crystal  space group  case  method  remark  result
ramsdellite titanium dioxide  -  Y substitutional on Ti (Y(Ti)), 1 of 8 replaced  optPBE-vdW  -  total spin moment per cell 0.996 Bohr magnetons; largest atomic spin magnetic moment 0.586 Bohr magnetons
monoclinic Pt7MgSb2P2  C2/m, #12  Bi substitutional on Sb (Bi(Sb)), 1 of 8 replaced  HSE06  doubtful  density of states N(E) averaged over approximately E_F ± 0.4 eV 0.328 states/eV per atom
monoclinic InSbSe  Pm, #6  atomically thin sheet, layer count 2  PBEsol+D3  doubtful  EA 3.8 eV
monoclinic NbTi4ZrN6  P2/m, #10  -  rSCAN  -  density of states N(E) averaged over approximately E_F ± 0.4 eV 0.447 states/eV per atom